Simulation summary

glassy As30Ge24S26Se20 / r²SCAN+rVV10 (remark: a learned potential made the glass) / mean Born effective charge of arsenic 0.43 e / mean Born effective charge of germanium 2.32 e / mean Born effective charge of sulfur -1.60 e / mean Born effective charge of selenium -1.28 e
amorphous Al87Si13 oxide / r²SCAN+rVV10 (remark: a learned potential made the glass) / mean Born effective charge of aluminum 2.76 e / mean Born effective charge of oxygen -1.80 e / mean Born effective charge of silicon 3.15 e
glassy Al0.52Si0.3Y0.18O1.348N0.201 / r²SCAN+rVV10 (remark: a learned potential made the glass) / mean Born effective charge of aluminum 2.73 e / mean Born effective charge of nitrogen -2.20 e / mean Born effective charge of oxygen -1.90 e / mean Born effective charge of silicon 3.14 e / mean Born effective charge of yttrium 3.63 e
glassy 27.2Ta2O5–52.9HfO2–19.9Sc2O3 (mol%) / r²SCAN+rVV10 (remark: a learned potential made the glass) / mean Born effective charge of hafnium 5.04 e / mean Born effective charge of oxygen -2.44 e / mean Born effective charge of scandium 3.96 e / mean Born effective charge of tantalum 5.73 e
glassy 71SiO2–19.4K2O–9.7P2O5 (mol%) / r²SCAN+rVV10 (remark: a learned potential made the glass) / mean Born effective charge of potassium 1.18 e / mean Born effective charge of oxygen -1.56 e / mean Born effective charge of phosphorus 3.23 e / mean Born effective charge of silicon 3.10 e
amorphous Al68Si32 oxide / r²SCAN+rVV10 (remark: a learned potential made the glass) / mean Born effective charge of aluminum 2.77 e / mean Born effective charge of oxygen -1.74 e / mean Born effective charge of silicon 3.17 e
glassy 60.8HfO2–13.9Nb2O5–12.7La2O3–12.7TiO2 (mol%) / r²SCAN+rVV10 (remark: a learned potential made the glass) / mean Born effective charge of hafnium 5.10 e / mean Born effective charge of lanthanum 4.39 e / mean Born effective charge of niobium 5.68 e / mean Born effective charge of oxygen -2.52 e / mean Born effective charge of titanium 4.62 e
glassy 66.7SiO2–16.7Al2O3–16.7P2O5 (mol%) / r²SCAN+rVV10 (remark: a learned potential made the glass) / mean Born effective charge of aluminum 2.78 e / mean Born effective charge of oxygen -1.58 e / mean Born effective charge of phosphorus 3.47 e / mean Born effective charge of silicon 3.22 e
glassy 51HfO2–27TiO2–22SiO2 (mol%) / r²SCAN+rVV10 (remark: a learned potential made the glass) / mean Born effective charge of hafnium 5.03 e / mean Born effective charge of oxygen -2.31 e / mean Born effective charge of silicon 3.67 e / mean Born effective charge of titanium 4.57 e
glassy 58.8ZrO2–17.6Bi2O3–23.5PbO (mol%) / r²SCAN+rVV10 (remark: a learned potential made the glass) / mean Born effective charge of bismuth 3.93 e / mean Born effective charge of oxygen -2.61 e / mean Born effective charge of lead 2.96 e / mean Born effective charge of zirconium 5.04 e
glassy Si0.72Al0.28O0.989N0.581 / r²SCAN+rVV10 (remark: a learned potential made the glass) / mean Born effective charge of aluminum 2.77 e / mean Born effective charge of nitrogen -2.16 e / mean Born effective charge of oxygen -1.83 e / mean Born effective charge of silicon 3.19 e
amorphous Hf52Al48 oxide / r²SCAN+rVV10 (remark: a learned potential made the glass) / mean Born effective charge of aluminum 2.94 e / mean Born effective charge of hafnium 4.82 e / mean Born effective charge of oxygen -2.22 e
glassy Si0.4Y0.32Al0.28O1.389N0.208 / r²SCAN+rVV10 (remark: a learned potential made the glass) / mean Born effective charge of aluminum 2.75 e / mean Born effective charge of nitrogen -2.28 e / mean Born effective charge of oxygen -1.96 e / mean Born effective charge of silicon 3.18 e / mean Born effective charge of yttrium 3.64 e
glassy B0.5Y0.32Al0.18O1.091N0.273 / r²SCAN+rVV10 (remark: a learned potential made the glass) / mean Born effective charge of aluminum 2.76 e / mean Born effective charge of boron 2.10 e / mean Born effective charge of nitrogen -2.15 e / mean Born effective charge of oxygen -1.96 e / mean Born effective charge of yttrium 3.69 e
glassy SiO0.959N0.694 / r²SCAN+rVV10 (remark: a learned potential made the glass; the cells have voids) / mean Born effective charge of nitrogen -2.11 e / mean Born effective charge of oxygen -1.79 e / mean Born effective charge of silicon 3.20 e
glassy Hf0.68Zr0.17Al0.1Si0.05O1.418N0.355 / r²SCAN+rVV10 (remark: a learned potential made the glass) / mean Born effective charge of aluminum 3.06 e / mean Born effective charge of hafnium 4.85 e / mean Born effective charge of nitrogen -3.07 e / mean Born effective charge of oxygen -2.49 e / mean Born effective charge of silicon 3.48 e / mean Born effective charge of zirconium 4.98 e